Calculated properties

1. V2WCr (Immm): Eliashberg theory (on r2SCAN's linear response, with PBEsol's spin-orbit correction) electron–phonon coupling constant times mean square phonon energy 363 meV², r2SCAN logarithmically averaged phonon energy ħω_log, with the spin-orbit coupling correction if any 20.8 meV
2. AlTi4N3 (P63/mmc): DFT (r2SCAN) electron–phonon coupling constant times mean square phonon energy 240 meV², r2SCAN logarithmically averaged phonon energy ħω_log, with the spin-orbit coupling correction if any 36.3 meV
3. tetragonal GaZnNi (P42/mmc, tetragonal): DFT (r2SCAN) electron–phonon coupling constant times mean square phonon energy 85.9 meV², logarithmic average phonon frequency ω_log in r2SCAN 14.9 meV
4. L12 TiAl3 (Pm-3m): DFT (r2SCAN) electron–phonon coupling constant times mean square phonon energy 323 meV², r2SCAN logarithmically averaged phonon energy ħω_log, with the spin-orbit coupling correction if any 28.7 meV
5. tetragonal CdPt7Si2 (I4/mmm, tetragonal): DFT (r2SCAN) electron–phonon coupling constant times mean square phonon energy 77.4 meV², logarithmic average phonon frequency ω_log in r2SCAN 12.0 meV
6. cubic Cu3Ni (Pm-3m, cubic): DFT (r2SCAN) electron–phonon coupling constant times mean square phonon energy 51.1 meV², r2SCAN logarithmically averaged phonon energy ħω_log, with the spin-orbit coupling correction if any 18.3 meV